First-principles data

compound, space group, method, calculated energy band gap [eV]
AuInTe2, Ibam, evGW0, 1.61
GaZrHf2C, Cmcm, DFT-r2SCAN, 0.00
ZrMgN2, I4_1/amd, DFT-HSE06, 1.60
Ca3UO6, R-3, DFT-HSE06, 4.24